DFT results

formula, symmetry, case, theory, WF [eV]
CaHf3N4, R-3m, (01-15) surface, r2SCAN meta-GGA, 2.34